Computed values

Task: estimate the r2SCAN result for Sn on Hf's site in monoclinic HfO2 (P21/c) (charge -2).
Answer: displacement of Sn from the lattice site 0.13 Å

Task: estimate the r2SCAN result for a Sn-on-Ga substitution (SnGa) in β-gallium sesquioxide (charge state +1, on the octahedral gallium site).
Answer: displacement of Sn from the lattice site 0.02 Å